Computed values

TiMnRhGe [F-43m] (T/K = 300) was studied in r²SCAN, where its median mean free path of heat-carrying phonons equals 29 nm, its median v_g of heat-carrying phonons equals 3.0 km/s and its thermal-conductivity-weighted median phonon lifetime equals 10 ps.